formula	symmetry	system	functional	remark	result
m-hafnia	-	complex formed by calcium incorporated on the hafnium sublattice and titanium incorporated on the hafnium sublattice (Ca_Hf–Ti_Hf), charge -1, spin 1/2, about C1 symmetry, nucleus: Ca with 7 O at 2.19 to 2.53 Å, part of the defect, 4.51 Å from the atom with the most spin	DD-PBE0 on HSE06 geometries	this charge is never the stable one	⁴³Ca quadrupolar coupling constant CQ -4.99 MHz; Voronoi spin population of the atom 0.006 electrons
wurtzite GaN	P63mc	As on N's site next to Ca on Ga's site, charge +2, spin 1/2, about C1 symmetry, nucleus: Ca with 6 N at 2.17 to 2.65 Å and 2 Ga at 2.55 to 2.66 Å, part of the defect, 2.76 Å from the atom with the most spin	HSE06	-	⁴³Ca quadrupolar coupling constant CQ 3.37 MHz; ηQ 0.86; Voronoi spin population of the atom 0.018 electrons; PAW-sphere s spin population of the atom 0.002 electrons; Nd↑ − Nd↓ in the atom's PAW sphere 0.009 electrons